When Sr₂TlN (Cmcm) (wavelength: 633, thickness: 10) is calculated with r2SCAN, for the best-conducting or the mean polarisation, the E<sub>pl</sub> of the lowest plasmon mode (best-conducting or average polarization) is 9.40 eV.

When CsCl-type tin antimonide (Pm-3m) is calculated with r2SCAN, for the best-conducting or the mean polarisation, the E<sub>pl</sub> of the lowest plasmon mode (best-conducting or average polarization) is 14.84 eV.

When Mg<sub>3</sub>Ag<sub>12</sub>Cd<sub>3</sub>Al<sub>2</sub> (R32) (wavelength: 633, thickness: 10) is calculated with PBEsol, for the best-conducting or the mean polarisation, the E<sub>pl</sub> of the lowest plasmon mode (best-conducting or average polarization) is 7.86 eV.

We ran PBEsol, for the best-conducting or the mean polarisation on Pt3Ga5As (I-4m2) (wavelength: 633, thickness: 10) and found that its E<sub>pl</sub> of the lowest plasmon mode (best-conducting or average polarization) is 14.76 eV.

When Ca<sub>2</sub>Ru<sub>2</sub>Si (Immm) is calculated with r2SCAN, for the best-conducting or the mean polarisation (remark: above a zero of ε1 at 1.29 eV that is too damped to count), the E<sub>pl</sub> of the lowest plasmon mode (best-conducting or average polarization) is 11.87 eV.

We ran r2SCAN, for the best-conducting or the mean polarisation on D022 NbPd<sub>3</sub> (remark: above a zero of ε1 at 0.77 eV that is too damped to count) and found that its E<sub>pl</sub> of the lowest plasmon mode (best-conducting or average polarization) is 9.07 eV.

When PdPtAl4 (P4/mmm) is calculated with r2SCAN, for the best-conducting or the mean polarisation, the E<sub>pl</sub> of the lowest plasmon mode (best-conducting or average polarization) is 3.01 eV.

When CaRh6P4 (P-6m2) (wavelength: 633, thickness: 10) is calculated with r2SCAN, for the best-conducting or the mean polarisation, the E<sub>pl</sub> of the lowest plasmon mode (best-conducting or average polarization) is 22.12 eV.